## BaSr₂Sn₃O₉ (P4/mmm, no. 123)
DFT-PBE results
electron effective mass: 0.17 m_0

## Sn2GeSiO8 (I-4)
DFT-PBE results
electron effective mass: 0.20 m_0

## Pb3HfTi2O9 (Cmmm), at 4 GPa
DFT (LDA) results
electron effective mass: 0.67 m_0

## Ge₃SnTi₂O₉ (P4/mmm, no. 123)
DFT-PBEsol results
electron effective mass: 0.28 m_0